Calculated properties

With GGA-PBEsol, we obtain for substitutional Ag on the Zn site (Ag(Zn)) in rhombohedral indium gallium zinc oxide (R3m) (ordered host, defect in charge state +1) (remark: its small supercell probably lowers the symmetry) a distance from Ag to O (the nearest O) of 2.00 Å, a stretching force constant between Ag and O (the nearest O) of 10.7 eV/Å², a distance from Ag to O (the 2nd nearest O) of 2.04 Å, a stretching force constant between Ag and O (the 2nd nearest O) of 8.2 eV/Å², a distance from Ag to O (the 3rd to 4th nearest O) of 2.16 Å and a stretching force constant between Ag and O (the 3rd to 4th nearest O) of 3.7 eV/Å².